DFT results

| Formula | Space group | Case | Method | Remark | Result |
|---|---|---|---|---|---|
| NiSi | Pnma, orthorhombic | free-standing wire, 1.26 nm across and running along [001],, Ni₂₉Si₂₉ per period, 58 atoms in total | RPBE on rescaled r²SCAN geometries | partly reconstructed from the ideal cut | electronic density of states at the Fermi energy, N(EF) 0.431 states/(eV atom) |
| Al3Lu | Pm-3m | antisite disorder, long-range order parameter 0.74, where 1 is ordered and 0 random | GGA-PBEsol | - | electronic density of states at the Fermi energy, N(EF) 0.43 states/(eV atom); excess energy per atom over the defect-free crystal 0.140 eV per atom |
| Cu₆₅C₃₅ in the amorphous state | - | melt-and-quench method | GGA-PBEsol | some light atoms bonded to each other; not fully relaxed; a learned potential made the glass | D(EF) 0.21 states/(eV atom) |
| RhAl | Pm-3m | randomly placed Cu atoms on Al sites, 11.8 per 100 lattice sites, or 24% of the Al sites | r²SCAN on PBEsol geometries | - | electronic density of states at the Fermi energy, N(EF) 0.32 states/(eV atom) |
| Al3Sc | Pm-3m | free-standing 1.89 nm thick (111) film, 8 atomic layers, with 3.5 N atoms/nm² adsorbed in an ordered layer on the top face | PBEsol on rescaled r²SCAN geometries | - | Fermi-level DOS normalized per conductor atom 0.341 states/(eV atom) |
| Al₃Ta | I4/mmm, tetragonal | randomly distributed Ta vacancies, D0₂₂-type, defect concentration 25% on the tantalum sublattice, 6.2 per 100 sites overall | r²SCAN on PBEsol geometries | - | electronic density of states at the Fermi energy, N(EF) 0.25 states/(eV atom) |
| Ru | P6₃/mmc, hexagonal | freestanding 0.23-nm-thick (10-10)-oriented thin film, slab of 2 atomic layers cleaved to leave Ru 0.78 Å above the underlying plane on each face | PBEsol on rescaled r²SCAN geometries | the relaxation wasn't fully converged | electronic density of states at the Fermi energy, N(EF) 1.53 states/(eV atom) |
| Mo | Im-3m | randomly placed Si atoms on Mo sites, 3.0 per 100 lattice sites | LDA on PBEsol geometries | - | electronic density of states at the Fermi energy, N(EF) 0.56 states/(eV atom) |
| RuAl | Pm-3m, cubic | C atoms randomly occupying interstitial sites, N_defects/N_sites = 2.8/100 | GGA-PBEsol | - | electronic density of states at the Fermi energy, N(EF) 0.71 states/(eV atom) |
| PtAl | P2₁3, cubic | free-standing wire, 0.48 nm across and running along [100],, Al₃Pt₃ per period, 6 atoms in total | RPBE on rescaled r²SCAN geometries | partly reconstructed from the ideal cut | electronic density of states at the Fermi energy, N(EF) 0.395 states/(eV atom) |
| Ir | Fm-3m | free-standing 1.73 nm thick (100) film, 9 atomic layers | RPBE on rescaled r²SCAN geometries | - | electronic density of states at the Fermi energy, N(EF) 0.972 states/(eV atom) |
| YSi in the amorphous state | - | melt-and-quench method | r²SCAN on PBEsol geometries | a learned potential made the glass | D(EF) 0.54 states/(eV atom); energy above the Cmcm crystal 0.275 eV/atom |
| Cu | Fm-3m, cubic | freestanding 1.86-nm-thick (111)-oriented thin film, 9 atomic planes, ordered array of 9 O adatoms per nm² on the upper surface | RPBE on rescaled r²SCAN geometries | functionals differ widely on its moments | Fermi-level DOS normalized per conductor atom 0.414 states/(eV atom) |
| TaC | Fm-3m, cubic | fluorine atoms randomly occupying carbon lattice sites, 2.9 defects per 100 lattice sites, i.e. 6% of the C sublattice | LDA on PBEsol geometries | - | electronic density of states at the Fermi energy, N(EF) 0.31 states/(eV atom) |
| CoSi | P2₁3, cubic | germanium atoms randomly occupying silicon lattice sites, 6.2 defects per 100 lattice sites, i.e. 12% of the Si sublattice | GGA-PBEsol | - | electronic density of states at the Fermi energy, N(EF) 0.18 states/(eV atom) |
| CoSi2 | Fm-3m | free-standing 1.84 nm thick (111) film, 18 atomic layers, both faces Si-terminated and cut 0.77 Å above the next Co layer, with 8.2 N atoms/nm² adsorbed in an ordered layer on the top face | PBEsol on rescaled r²SCAN geometries | - | Fermi-level DOS normalized per conductor atom 0.387 states/(eV atom) |
| MoSi2 | I4/mmm | randomly placed interstitial N atoms, 3.2 per 100 lattice sites | r²SCAN on PBEsol geometries | - | electronic density of states at the Fermi energy, N(EF) 0.10 states/(eV atom) |
| WSi₂ | I4/mmm, tetragonal | freestanding 0.68-nm-thick (110)-oriented thin film, 3 atomic planes, ordered array of 5.6 H adatoms per nm² on the upper surface | r2SCAN meta-GGA | - | Fermi-level DOS normalized per conductor atom 0.628 states/(eV atom) |
| Rh | Fm-3m, cubic | freestanding 2.2-nm-thick (111)-oriented thin film, 10-layer slab | PBEsol on rescaled r²SCAN geometries | functionals differ widely on its moments | electronic density of states at the Fermi energy, N(EF) 1.41 states/(eV atom) |
| IrAl | Pm-3m, cubic | copper atoms randomly occupying aluminum lattice sites, 11.8 defects per 100 lattice sites, i.e. 24% of the Al sublattice | GGA-PBEsol | - | electronic density of states at the Fermi energy, N(EF) 0.32 states/(eV atom) |
| IrSi | Pnma, orthorhombic | free-standing wire, 0.59 nm across and running along [001],, Ir₆Si₆ per period, 12 atoms in total | RPBE on rescaled r²SCAN geometries | partly reconstructed from the ideal cut; its moments gain little, and may vanish with more k-points | electronic density of states at the Fermi energy, N(EF) 0.420 states/(eV atom) |
| TaN | P-6m2, hexagonal | free-standing wire, 0.62 nm across and running along [0001],, Ta₄N₄ per period, 8 atoms in total | RPBE on rescaled r²SCAN geometries | partly reconstructed from the ideal cut | electronic density of states at the Fermi energy, N(EF) 0.232 states/(eV atom) |
| HfN | Fm-3m, cubic | oxygen atoms randomly occupying nitrogen lattice sites, 2.9 defects per 100 lattice sites, i.e. 6% of the N sublattice | LDA on PBEsol geometries | - | electronic density of states at the Fermi energy, N(EF) 0.29 states/(eV atom) |
| MoP | P-6m2, hexagonal | freestanding 1.75-nm-thick (0001)-oriented thin film, ordered array of 5.5 nitrogen adatoms per nm² on the upper face of 11 atomic layers ending in molybdenum on both sides | PBEsol + non-self-consistent spin-orbit coupling on rescaled r²SCAN geometries | - | Fermi-level DOS normalized per conductor atom 0.545 states/(eV atom) |
| NiSi₂ in the amorphous state | - | melt-and-quench method | LDA on PBEsol geometries | a learned potential made the glass | D(EF) 0.34 states/(eV atom); energy above the Fm-3m crystal 0.250 eV/atom |
| Al₃V | I4/mmm, tetragonal | randomly distributed V vacancies, D0₂₂-type, defect concentration 25% on the vanadium sublattice, 6.2 per 100 sites overall | GGA-PBEsol | - | electronic density of states at the Fermi energy, N(EF) 0.34 states/(eV atom) |
| Ti | P6₃/mmc, hexagonal | aluminum atoms randomly occupying titanium lattice sites, N_defects/N_sites = 3.1/100 | r²SCAN on PBEsol geometries | - | electronic density of states at the Fermi energy, N(EF) 0.79 states/(eV atom) |
| WC | P-6m2, hexagonal | freestanding 2.41-nm-thick (0001)-oriented thin film, 17 atomic planes, top and bottom surfaces terminated by tungsten | PBEsol + non-self-consistent spin-orbit coupling on rescaled r²SCAN geometries | - | electronic density of states at the Fermi energy, N(EF) 0.176 states/(eV atom) |
| RhSi | P2₁3, cubic | freestanding 1.08-nm-thick (111)-oriented thin film, 16 atomic planes, top and bottom surfaces differ, upper one terminated by Rh and cut 0.81 Å above the nearest underlying Si plane | r2SCAN meta-GGA | - | electronic density of states at the Fermi energy, N(EF) 0.512 states/(eV atom) |
| Pt₂Si in the amorphous state | - | melt-and-quench method | LDA on PBEsol geometries | even the perfect host changes shape in PBEsol, so it may not keep this structure; a learned potential made the glass | D(EF) 0.34 states/(eV atom); energy above the I4/mmm crystal 0.192 eV/atom |
| TaP | I4₁md, tetragonal | freestanding 0.65-nm-thick (112)-oriented thin film, thickness: 6 atomic layers, surfaces: nonequivalent, top termination: Ta | PBEsol + non-self-consistent spin-orbit coupling on rescaled r²SCAN geometries | functionals differ widely on its moments | electronic density of states at the Fermi energy, N(EF) 0.864 states/(eV atom) |
| Mo3Si | Pm-3n | randomly placed Mo atoms on Si sites, 12.0 per 100 lattice sites, or 48% of the Si sites | r²SCAN on PBEsol geometries | - | electronic density of states at the Fermi energy, N(EF) 0.60 states/(eV atom) |